Mg₄Pt₅Al (#123) by r2SCAN => lattice parameter a 2.940 Å, unit-cell parameter c 17.66 Å
ScBiO4 (Cmmm) by HSE06 => computed HOMO-LUMO gap 1.933 eV
Ba4Ta2O9 (P63/m), Lu substituting for Ba (site 3 of 3), 1 in 8 by LDA (remark: doubtful: it includes the strain energy of another functional's geometry) => substitution energy E_sub 0.43 eV
Ta₂NbGa₂ (#127), (100) facet, film 3.4 angstroms in thickness by r2SCAN => DOS near E_F (about ±0.2 eV) 0.868 states/eV per atom
Co3Ga2 (P4/mmm), (110) surface, 7.9 Å film by PBEsol => magnetic moment 0.47 μB/atom
CsFeF₄ (#57) by HSE06 (remark: not the ground state) => computed largest spacing between adjacent energy levels near the Fermi level 3.676 eV, computed HOMO-LUMO gap 3.676 eV, largest local spin magnetic moment μ_spin 4.375 μB
Ti₂SnPtSe₈ (#12), two-dimensional (2D) nanosheet, 1L by r2SCAN+D3(BJ) => heat of formation -0.72 eV atom⁻¹
Mn₄CuS₈ (#216), (001) facet, film 9.2 angstroms in thickness by r2SCAN (remark: not the ground state) => DOS near E_F (about ±0.2 eV) 0.222 states/eV per atom, spin polarization near the Fermi level 97.19 %, largest local spin magnetic moment μ_spin 3.543 μB
Y₃GeC (#63), (100) facet, film 5.5 angstroms in thickness by r2SCAN (remark: doubtful: the cells may differ in a second way, such as a distortion that only some of them made, so their differences needn't come from the stated change) => surface energy γ 1.37 J m⁻²
In2VO5 (Cmcm), (001) surface, 10.3 Å film by r2SCAN+D3(BJ)-ATM => magnetic moment 0.12 μB/atom
YScPt2 (P21/m) by OFR2 => DOS near E_F (about ±0.4 eV) 0.540 states/eV per atom
CoCu (R-3m) by PBEsol+SOC => magnetic moment 0.78 μB/atom
TiTa₂Nb₃Ge₃ (#146) by PBEsol => DOS near E_F (about ±0.4 eV) 0.567 states/eV per atom, c11 182.5 GPa, c12 129.5 GPa, c13 142.0 GPa, c33 240.2 GPa, c44 60.40 GPa
Sc₂TiNi₉ (#123) by r2SCAN => lattice parameter a 3.633 Å, unit-cell parameter c 10.93 Å
Mg₂Sc₂Ag₃ (#166), (0001) facet, film 14.2 angstroms in thickness by vdW-DF (remark: doubtful: it includes the strain energy of another functional's geometry) => surface energy γ 0.72 J m⁻²
Ba₃Ru₂O₇ (#139), O-site Cl (Cl_{O}) (site 2 of 3), 7.14% Cl doping by r2SCAN => DOS near E_F (about ±0.4 eV) 0.255 states/eV per atom, spin polarization near the Fermi level -76.05 %, net μ_spin per cell 9.211 μB, largest local spin magnetic moment μ_spin 1.764 μB
Ba₂AuO₄ (#139), (001) facet, film 12.9 angstroms in thickness by optPBE-vdW => DOS near E_F (about ±0.2 eV) 0.135 states/eV per atom
ScTaS₄ (#10), two-dimensional (2D) nanosheet, 2-layer stack by LDA => IP 6.24 eV
Tl3TeO3F3 (R3), Zn substituting for Tl (next to 3 F and 3 O), 1 in 9 by TASK => net μ_spin per cell 1.003 μB, largest local spin magnetic moment μ_spin 0.259 μB
V₅RhSi₂ (#115), neutral Si monovacancy (v_{Si}), vs. pure elements, 32 atoms/cell by HSE06 (remark: doubtful: it includes the strain energy of another functional's geometry) => formation energy E_f 4.62 eV
La5Se4S (I4/mmm), (100) surface, 4.2 Å film by HSE06 => work function φ 2.39 eV
V₅Mo (#12), (010) facet, film 8.5 angstroms in thickness by HISS => DOS near E_F (about ±0.2 eV) 0.842 states/eV per atom
ordered In₀.₇₅Ga₀.₂₅Te₀.₁₂₅Se₀.₈₇₅ (#8), two-dimensional (2D) nanosheet, 2-layer stack by LDA (remark: doubtful) => IP 5.60 eV
Ta₅Mo₄Pt (#123), (101) facet, film 6.3 angstroms in thickness by r2SCAN => mean nearest-neighbour distance 2.600 Å, film thickness t from the outermost nuclear positions 5.340 Å, shortest interatomic distance 2.528 Å